With DFT-r2SCAN, we obtain for the (1 1 0) surface plane of Zr2Ni6Rh (C2/m) a work function Φ of 3.48 eV.
Calculations on the (10-10) surface plane of Ba3SrGe2 (P-62m) with DFT-r2SCAN yield a work function Φ of 1.82 eV.